Si(111), with one OH on each top Si atom, reaction O-H* + HfCl4 → O-HfCl3* + HCl (first ligand exchange), in-plane supercell area 1.15 nm² by rev-vdW-DF2//r2SCAN+rVV10 (remark: not checked against measurements) -> adsorption energy before reaction (negative if bound) -0.97 eV, reaction energy from separated reactants to separated products -0.92 eV, reaction energy from separated reactants to adsorbed products, before desorption -1.01 eV, desorption energy E<sub>des</sub> (gaseous product) 0.10 eV
α-cristobalite SiO2(101) with 4.9 single silanols per nm², reaction O-H* + SiMe3(NHSiMe3) → O-SiMe2(NHSiMe3)* + CH4 (first ligand exchange), 1.63 nm² cell by rev-vdW-DF2//r2SCAN+rVV10 (remark: not checked against measurements) -> reactant adsorption energy (negative if bound) -0.90 eV, reaction energy from separated reactants to separated products -2.03 eV, reaction energy from isolated reactants to adsorbed products (before desorption) -2.24 eV, desorption energy of the gaseous byproduct 0.21 eV